DFT results

amorphous HfO2 with 6.7 OH per nm², inhibitor layer of trimethylamine (bound by NMe3 → NMe3*), 1.19 nm² cell
functional: ωB97M-V//r2SCAN+rVV10
remark: r2SCAN+rVV10 missed its lab check on layers' densities and losses; one more molecule would fit; one patch of a glass that a learned potential made; this layer may not form
reaction energy per added molecule from 0.8 to 1.7 per nm²: -0.81 eV
reaction energy per added molecule from 1.7 to 2.5 per nm²: -0.56 eV

CsCl-type MgAu, geometry optimized at the r²SCAN level
functional: DFT (PBEsol)
ρ₀λ figure of merit in the constant-mean-free-path approximation: 8.76 ×10⁻¹⁶ Ω m²

diamond-cubic Ge in Fd-3m, F-P pair (F_i–P_Ge), at the measured lattice, charge 0, C3v symmetry, local vibrational mode: the 2nd highest of 2, shared by the defect's F and P
functional: r2SCAN meta-GGA
remark: the cell may be too small
proportion of the vibrational mode's kinetic energy localised on the phosphorus of the defect: 0.50
proportion of the vibrational mode's kinetic energy localised on the fluorine of the defect: 0.16
largest single-atom fractional contribution to the mode kinetic energy among the 3 Ge neighbors 2.41 Å away from the P of the defect: 0.06
squared amplitude of the normalized mass-weighted eigenvector on a Ge atom 2.41 Å from the defect P, 2nd largest of 3 such values: 0.06
kinetic energy fraction of the mode localised on the 3rd largest contributor of the 3 Ge neighbours at 2.41 Å from the defect P: 0.06
vibration angle of the defect's P atom from a ⟨111⟩ direction: 0 deg

Mg-for-Ga substitution in a freestanding monolayer of GaS
functional: r2SCAN+rVV10
remark: such values missed their lab check
ε(+1/0) − Ev: 0.36 eV
Ec − ε(+1/0): 2.45 eV
CTL (+1/0) w.r.t. vacuum: -6.13 eV
ε(0/-1) − Ev: 1.11 eV
Ec − ε(0/-1): 1.69 eV
CTL (0/-1) w.r.t. vacuum: -5.38 eV

wurtzite ZnO in P63mc, Y on Zn's site, charge +1, no free-carrier scattering, 1e20 defects/cm³, averaged over directions
functional: r2SCAN + T-matrix and Boltzmann transport
remark: this method missed its lab check on dopants that give free carriers; the defect's scattering is probably a little low
κ_lat at 300 K with the defect modeled as a pure force-constant perturbation: 32.3 W/mK

isolated neutral Zn–Re atom pair, lowest-energy state found, classical scattering from the repulsive branch, as a function of c.m. collision energy
functional: scalar-relativistic PBE0
remark: not checked against measurements
transport cross-section σtr at E = 100 eV: 4.42 Å²
transport cross-section σtr at E = 300 eV: 2.82 Å²
transport cross-section σtr at E = 1000 eV: 1.62 Å²
transport cross-section σtr at E = 3000 eV: 0.916 Å²

Ni substituting for Cu at the (101)[010] symmetric tilt grain boundary in θ-CuAl2, 1.08 solute atoms per nm²
functional: PBEsol + Landauer transport
remark: the same calculation in r2SCAN missed its lab check on pure metals' clean boundaries; a lower structure of the clean boundary exists; may not be converged
impurity-induced excess boundary resistance (resistance × area): 0.015 fΩ m²
resistance-area product: 0.652 fΩ m²
mean electron reflectivity: 39.8 %
Landauer conductance divided by cross-sectional area: 0.6094 ×10¹⁵ S/m²

gas-phase reaction Si(CH2SiMe3)(NMe2)3 → Si(NMe2)3 + CH2SiMe3
functional: r2SCAN-D4//PBE0-D3(BJ)
bond dissociation enthalpy at 298 K: 352.2 kJ mol⁻¹

hcp Ru(11-20) with one adsorbed Al atom per cell, 80 Å² surface cell
functional: LAK + Boltzmann transport
remark: the same calculation in r2SCAN missed its lab check
1 - p (0 for a specular surface): 0.722
excess resistivity × film thickness per surface, thick-film limit, mean over current directions: 5.54 μΩ cm nm
surface-scattering contribution to the resistivity–thickness product per surface, thick-film limit, current along [0001]: 2.78 μΩ cm nm
surface-scattering contribution to the resistivity–thickness product per surface, thick-film limit, current along [1-100]: 8.29 μΩ cm nm
diffuse surface scattering cross section per defect: 6.1 Å²
surface-defect resistivity increase times thickness, referred to the clean surface, per 1 nm⁻² of defects: 0.47 μΩ cm nm

gas-phase negative ion formation via e⁻ + GeH2Cl → GeHCl + H⁻
functional: B2GP-PLYP-D3(BJ)//ωB97X-D3(BJ)
remark: not checked against measurements
thermodynamic threshold energy at 0 K: 1.36 eV

Cu in Fm-3m, Ti_Cu–P_Cu defect pair, supercell with 108 lattice sites
functional: PBEsol on rescaled r2SCAN geometries
remark: not checked against measurements; only an order of magnitude, with no vibrational entropy
log₁₀ K_pair at 100 °C (dilute-limit equilibrium ratio of pair concentration to the product of isolated-solute concentrations, all per host atom): 4.7
log₁₀ K_pair at 400 °C (dilute-limit equilibrium ratio of pair concentration to the product of isolated-solute concentrations, all per host atom): 3.1

monoclinic Ga2O3, As on the Ga site (As_Ga), octahedral Ga site, +2 charge state, free-carrier scattering neglected, defect concentration 1×10²⁰ cm⁻³, directionally averaged
functional: HSE06 (partly with r2SCAN force constants) + T-matrix and Boltzmann transport
remark: the same calculation in r2SCAN missed its lab check on dopants that give free carriers; the defect's scattering is probably a little low
phononic thermal conductivity kph at 200 K: 24.2 W/mK
phononic thermal conductivity kph at 400 K: 11.0 W/mK
phononic thermal conductivity kph at 600 K: 7.28 W/mK

ordered Hf0.5Zr0.5O2 in P-1, B at an interstitial site (B_i), chemically ordered alloy
functional: DD-RSH-CAM
remark: a lower state may be missing; a charge may not be stable; this method missed its lab check
ε(+1/0) − Ev: 5.55 eV
Ec − ε(+1/0): 0.97 eV
ε(0/-1) − Ev: 5.64 eV
Ec − ε(0/-1): 0.88 eV

monolayer α-In2Se3, relaxed from an initially polar configuration at a biaxial strain of -4%, lower cations in fourfold and upper cations in sixfold coordination
functional: DFT (PBEsol)
remark: not checked against measurements; another form is lower than the polar one
computed bandgap: 0.8 eV

beta-Si3N4 (0001) (clean surface), O atom (in OH; bonded to H, and to Si of the surface; donating an H bond to N) of reacted acetic acid (split into C2H3O (on N and Si) and OH (on Si)), surface coverage 0.67 nm⁻²
functional: r2SCAN on r2SCAN+rVV10 geometries
remark: the surface is metastable, as it has a lower form; other products may be lower
ground-state QTAIM charge of O: -1.49 e
net Bader charge of the core-ionized oxygen atom, core-hole charge included: -0.87 e
increase in the adsorbate's Bader electron population with the core hole (an overestimate of the charge transfer): 0.23

P-4m2 phase of Si3Ge in which indium substitutes for 4.17% of the silicon atoms (1.5×10²¹ dopants per cm³), ordered alloy, periodic array of neutral dopants, site beside 2 Si and 2 Ge, at the undoped r2SCAN lattice, site symmetry mm2, no spin-orbit coupling
functional: LAK on r2SCAN geometries
remark: not checked against measurements; another form is close in energy, and other methods may prefer it
number of free holes per dopant atom: 1

the gas-phase dissociative electron attachment e⁻ + BH(OiPr) → B(OiPr) + H⁻
functional: ωB97M-V//ωB97X-D3(BJ)
remark: not checked against measurements
thermodynamic threshold energy at 0 K: 1.46 eV

H loss from cyclo[CCCH2CHCHCCHCH]* to the surface, giving cyclo[CCCH2CHCCCHCH]* + H*, on Al/Ir-terminated IrAl(110)
functional: harmonic transition-state theory on optB88-vdW//rev-vdW-DF2
remark: the same calculation in rev-vdW-DF2 missed its lab check on barriers
log10 of the forward rate constant in s⁻¹ at 200 °C: 2.8
log10 of the forward rate constant in s⁻¹ at 300 °C: 4.7
log10 of the forward rate constant in s⁻¹ at 400 °C: 6.0
log10 of the site-normalized backward rate constant in s⁻¹ at unit coverages, 300 °C: 1.3

Si(111) with a single hydrogen atom chemisorbed on each first-layer silicon atom, etch step (*Si)GeCl3 → *SiCl + GeCl2(g) (GeCl2 leaving), in-plane cell area of 1.15 nm²
functional: transition-state theory on HSE06-D3(BJ)//r2SCAN+rVV10
remark: r2SCAN+rVV10 missed its lab check on barriers
log (base 10) of the elementary rate constant for barrier crossing, in 1/s, at a temperature of 25 °C: -8.2
log (base 10) of the elementary rate constant for barrier crossing, in 1/s, at a temperature of 250 °C: 1.0
log (base 10) of the elementary rate constant for barrier crossing, in 1/s, at a temperature of 600 °C: 5.9

otherwise H-covered AlN(0001), reaction NH2* + H* → NH3(g) (recombinative desorption) at two neighbouring top atoms (Al-NH2 and Al-H), H on three top atoms in four, 1.00 nm² cell
functional: HSE06-D3(BJ)//r2SCAN+rVV10
remark: not checked against measurements; the path was followed in a higher electronic state; the surface rearranged as it relaxed
reaction energy (to the adsorbed products, before desorption): 1.87 eV
E_des of the gas-phase product: 2.40 eV

gaseous HfCl3(NMe2), name: trichloro(dimethylamido)hafnium
functional: ωB97M-V//ωB97X-D3(BJ)
change in cation energy upon geometry optimization from the neutral structure: -0.55 eV

InAl7N8 in Cm, interstitial Ag, an ordered alloy
functional: DD-RSH-CAM
remark: a lower state may be missing; this method missed its lab check on levels
emission linewidth at 300 K for electron capture by the +2 charge state: 0.52 eV

organosilicate glass (SiCOH) with one methyl group to three Si (modelled as Si30C10O55H30), reaction Si-CH3 + H2 → Si-H + CH4 of one molecule with one Si-CH3 bond, at one 1.84 Å bond picked for a low transition state, with the attacked Si bonded to 3 O and 1 C, and the leaving C to 3 H and 1 Si at angles of 109°, 110° and 115° to the bond
functional: PBE0-D3(BJ) on r2SCAN+rVV10 geometries
remark: not checked against measurements; the glass is a bond-switching model
E(pre-reaction complex) − E(empty glass) − E(free molecule): -0.11 eV

wurtzite-type Zn0.67Mg0.33O containing Y at 4.17% of cation sites and charge-balancing cation vacancies at 2.08% of cation sites, σ = 0, single SQS configuration, Zn29Mg16Y2O48
functional: r2SCAN meta-GGA
remark: not checked against measurements
open-circuit LA velocity along c, vL^D: 6.47 km s⁻¹